First-principles data

(0001) Hf$_{2}$N surface in P-3m1
functional: r2SCAN+rVV10
surface energy σ: 2.66 J/m²